GaN(0001) with 75% of a monolayer of Cl, counted per top Ga atom, one impact of a neutral 15 eV Ar atom, incident along the normal, aimed at a point 0.1 Å from the highest atom, which is Cl, on a line that passes 0.13 Å from Cl 2.1 Å above the top and 0.40 Å from Ga at the top, slab at 0 K | PBEsol molecular dynamics (remark: not checked against measurements; one trajectory, not a mean) | maximum depth d_max of Ar below the topmost host atom (negative above it) -3.46 angstrom | greatest recoil energy of any of the slab's atoms 8.61 eV
Co substituting for Si at the coincidence interface of tetragonal MoSi2(110) with Ti-terminated TiN(111), most stable site, one solute atom per 0.71 nm², matched at 4:9 surface cells, rotated by 0.1°, TiN strained by 0.9% and 0.6% | r2SCAN (remark: an idealized interface, with no sites tried inside the TiN) | smallest Co-Si spacing around the Co solute 2.48 angstrom | smallest Co-Ti spacing around the Co solute 2.56 angstrom | smallest Co-Mo spacing around the Co solute 2.67 angstrom | smallest Co-N spacing around the Co solute 3.34 angstrom | Bader charge on the Co solute atom -0.38 e | Hirshfeld magnetic moment on the Co solute atom 1.73 μB
bare m-HfO2(001) surface, Ru atom (bonded to 7 C, and to O of the surface) of intact adsorbed Ru(EtCp)2, coverage 0.95 per nm² | r²SCAN ΔSCF on r²SCAN+rVV10 geometries (remark: its lab check passed, but had no case like this; the surface is metastable, as it has a lower form; partly dissociated, with a bond stretched by over 18%; its calibration, in a metal, may not carry over; a bond of the surface opens; less sure for a transition metal in a compound) | Ru 3d5/2 binding energy (referenced to the vacuum level of the adsorbate-free surface, calibrated to one measured line) 286.01 eV
initially bare Rh(100), after adsorbing 13.9 Cl per nm², removal of one surface atom as RhCl(g), 1.15 nm² cell | r²SCAN+rVV10 (remark: not checked against measurements; a rebuilt layer, which a real surface needn't reach; an upper bound; r2SCAN+rVV10's magnetism here may be an artefact) | energy required for removal at the least strongly held site found, any ligands being taken from the surface 4.45 eV
6L WS2 stack with AbA BcB CaC BcB AbA BcB stacking, sites lettered from the bottom, anions in capitals | HSE06-D3(BJ) on r²SCAN+rVV10 geometries (remark: not checked against measurements) | electrostatic potential offset between vacuum plateaus (top minus bottom) -46.9 mV | out-of-plane polarization P_2D (positive upward) -0.415 pC/m
the product complex of the gas-phase ligand exchange WH(CH3)5 + BH3 → WH2(CH3)4 + BH2CH3, singlet | PW6B95-D3(BJ)//ωB97X-D3(BJ) (remark: not checked against measurements) | enthalpy change from the free reactants at 298 K -164.5 kJ mol⁻¹
reaction AlH3(N(CH3)3)* → AlH2(N(CH3)3)* + H* on Al-terminated Al3Ti(110) precovered with 17.9 Ti per nm², 1.4 nm² cell | r²SCAN+rVV10//rev-vdW-DF2 (remark: the same calculation in rev-vdW-DF2 missed its lab check on clean surfaces' barriers; may include the slab's own magnetism; the program warned about an electronic state; an adsorbed state may be short-lived; it may split as it lands; the surface itself rearranges; the top lies below the separated reactants or products) | Ea from the adsorbed reactant -0.08 eV
alpha-Ti (space group P63/mmc), Nb on Ti's site next to a vacancy of Ti, in the lowest form on its migration path | PBEsol (remark: a rival form or path lies close; this method missed its lab check) | relaxation volume ΔV_rel -5.7 Å3
the aqueous reaction Si(OH)3(OCH3) + H3PO4 → CH3OH + Si(OH)3(OP(O)(OH)2), undissociated molecules at 1 mol/L in pure water, no explicit solvent | PBE0-D3(BJ)/SMD//B3LYP-D4 (remark: checked against only a few measurements) | ΔG of reaction (25 °C) -3.3 kJ mol⁻¹
elementary step *MoOCl4 → *MoCl4 + *O on tetragonal-phase MoSi2(110) with mixed Mo/Si termination | harmonic transition-state theory on optB88-vdW//rev-vdW-DF2 (remark: the same calculation in rev-vdW-DF2 missed its lab check on barriers; it probably has a faster way to split) | log10 of the forward rate constant in s⁻¹ at 200 °C 5.4 | log10 of the forward rate constant in s⁻¹ at 300 °C 6.7 | log10 of the forward rate constant in s⁻¹ at 400 °C 7.6 | log₁₀(k_−1/s⁻¹), reverse step, per site with θ = 1 for each reacting adsorbate, T = 300 °C -0.3 | base-10 logarithm of the reactive sticking coefficient at 300 °C 0.0
Os (space group P63/mmc), free-standing 0.65 nm thick (0001) film, 3 atomic layers, with 7.7 N atoms/nm² adsorbed in an ordered layer on the top face | r2SCAN | relaxed interlayer distance between layers 1 and 2 from the top 2.139 angstrom | relaxed interlayer distance between layers 2 and 3 from the top 2.100 angstrom
exchange reaction ReF6(g) + SiH(CH3)3(g) → ReHF5(g) + SiF(CH3)3(g) | CCSD(T)//ωB97X-D3(BJ) (remark: not checked against measurements; strong spin-orbit coupling is left out) | molar reaction enthalpy ΔrH at T = 298 K -81.0 kJ mol⁻¹